Computed values

Ti₆CN₃ (space group P2₁/m, monoclinic), (001)-oriented surface, t_film = 8.3 Å
functional: HSE06
work function: 3.5 eV

cobalt nickel arsenide (CoNiAs) (space group P-62m, hexagonal), (10-10)-oriented surface, t_film = 5.2 Å
functional: PBEsol
work function: 4.9 eV